Crystal & Space group & Theory & Calculated bandgap [eV] \\
\hline
Tl$_{12}$V$_4$As$_2$O$_{21}$ & P$\bar{3}$1m, No. 162 & HSE06 hybrid DFT & 3.29 \\
ordered Mg$_{0.5}$Cd$_{0.5}$SnO$_3$ & R3, No. 146 & HSE06 hybrid DFT & 3.54 \\
Zr$_2$PNI$_2$ & P2$_1$/m, No. 11 & HSE06 hybrid DFT & 1.21 \\
Ga$_2$PSe & P$\bar{3}$m1, No. 164 & HSE06 hybrid DFT & 1.27 \\